First-principles data

With PBEsol, we obtain for rhombohedral Sc<sub>2</sub>Pd<sub>3</sub>Pt in R-3m, no. 166 (at the lattice parameters of Sc<sub>2</sub>Co<sub>3</sub>Pt) a mean density of states in a window of roughly ±0.2 eV centred on E<sub>F</sub> of 0.623 states/eV per atom.

Calculations on rhombohedral LaAuSi<sub>2</sub> in R-3m, no. 166 with vdW-DF3-opt1 yield a mean density of states in a window of roughly ±0.2 eV centred on E<sub>F</sub> of 0.205 states/eV per atom and an average band velocity magnitude at E<sub>F</sub> of 4.844 10⁵ m/s.

Calculations on Zr2Al in I4/mcm with r2SCAN yield a mean density of states in a window of roughly ±0.2 eV centred on E<sub>F</sub> of 1.030 states/eV per atom, a direction-averaged Drude plasma frequency of 3.815 eV, a free-carrier plasma energy in the ab plane of 3.457 eV, a c-axis Drude plasma frequency of 4.446 eV, a bulk resistivity × MFP, directional mean of 12.70 10⁻¹⁶ Ω m² and an in-plane ρλ product of 15.10 10⁻¹⁶ Ω m².

With HSE06, we obtain for H-phase Ti<sub>2</sub>AlN (+1% (0001) biaxial strain, out-of-plane dimension fixed) a mean density of states in a window of roughly ±0.2 eV centred on E<sub>F</sub> of 0.360 states/eV per atom, a strain energy per atom of 3.285 meV per atom and an average in-plane normal stress (+ tensile, − compressive) of 4.041 GPa.

Calculations on trigonal Nb<sub>2</sub>PtAl<sub>3</sub> in P3m1, no. 156 with r²SCAN-L yield a mean density of states in a window of roughly ±0.2 eV centred on E<sub>F</sub> of 0.720 states/eV per atom.

With r²SCAN+rVV10, we obtain for MoNiGa in I4mm a mean density of states in a window of roughly ±0.2 eV centred on E<sub>F</sub> of 0.634 states/eV per atom, an average band velocity magnitude at E<sub>F</sub> of 3.871 10⁵ m/s, a direction-averaged Drude plasma frequency of 5.033 eV, a free-carrier plasma energy in the ab plane of 5.408 eV, a c-axis Drude plasma frequency of 4.182 eV and a bulk resistivity × MFP, directional mean of 9.582 10⁻¹⁶ Ω m².

With r²SCAN+SOC, we obtain for cubic ZrFe<sub>2</sub>Ga in Fm-3m, no. 225 (at the lattice parameters of TiFe<sub>2</sub>Ga) (remark: doubtful: a control may not isolate what it is meant to, or may not be quite as described) a mean density of states in a window of roughly ±0.2 eV centred on E<sub>F</sub> of 0.933 states/eV per atom, a maximum site-projected spin moment of 0.536 μ_B and a max. abs. orbital moment on a single atom of 0.021 μ_B.

Calculations on HfPtSe3Te in P3m1 with LDA (VWN) yield a mean density of states in a window of roughly ±0.2 eV centred on E<sub>F</sub> of 0.157 states/eV per atom.

Calculations on Cu6InSb in P-6m2 with r2SCAN yield a mean density of states in a window of roughly ±0.2 eV centred on E<sub>F</sub> of 0.291 states/eV per atom.

Calculations on monoclinic ordered Pt<sub>3</sub>Si<sub>0.5</sub>Ge<sub>1.5</sub> in C2/m, no. 12 (-0.8% [100] uniaxial strain) with PBEsol yield a mean density of states in a window of roughly ±0.2 eV centred on E<sub>F</sub> of 0.376 states/eV per atom, a strain energy per atom of 0.419 meV per atom and a uniaxial stress (+ tensile, − compressive) of -1.107 GPa.

With r2SCAN, we obtain for tetragonal PdNi<sub>2</sub>Ga in P4/mmm, no. 123 (+0.8% equibiaxial strain in (110)) a mean density of states in a window of roughly ±0.2 eV centred on E<sub>F</sub> of 0.621 states/eV per atom, an average band velocity magnitude at E<sub>F</sub> of 3.060 10⁵ m/s, a spin polarisation near the Fermi level of -65.01 %, a maximum site-projected spin moment of 0.487 μ_B, a strain energy per atom of 1.661 meV per atom and an average in-plane normal stress (+ tensile, − compressive) of 2.639 GPa.

Calculations on orthorhombic InGa<sub>2</sub>NAs<sub>2</sub> in Imm2, no. 44 (+3.38% shear deformation between [100] and [001]) with LDA yield a mean density of states in a window of roughly ±0.2 eV centred on E<sub>F</sub> of 0.085 states/eV per atom.

Calculations on Heusler FeCo<sub>2</sub>Ga (-0.75% [111] uniaxial strain) with PBEsol yield a mean density of states in a window of roughly ±0.2 eV centred on E<sub>F</sub> of 0.288 states/eV per atom, an average band velocity magnitude at E<sub>F</sub> of 5.888 10⁵ m/s, a spin polarisation near the Fermi level of 51.10 %, a maximum site-projected spin moment of 2.758 μ_B, a strain energy per atom of 0.738 meV per atom and a uniaxial stress (+ tensile, − compressive) of -2.816 GPa.

With PBEsol, we obtain for rhombohedral Ga<sub>4</sub>AlN<sub>4</sub>As in R3m, no. 160 a mean density of states in a window of roughly ±0.2 eV centred on E<sub>F</sub> of 0.127 states/eV per atom.

Calculations on Mo2CuRh in Pmm2 with AM05 yield a mean density of states in a window of roughly ±0.2 eV centred on E<sub>F</sub> of 0.723 states/eV per atom and an average band velocity magnitude at E<sub>F</sub> of 3.900 10⁵ m/s.

Calculations on cubic AuCuSb in F-43m, no. 216 (at the lattice parameters of AuSnSb) with rSCAN yield a mean density of states in a window of roughly ±0.2 eV centred on E<sub>F</sub> of 0.435 states/eV per atom and an average band velocity magnitude at E<sub>F</sub> of 7.754 10⁵ m/s.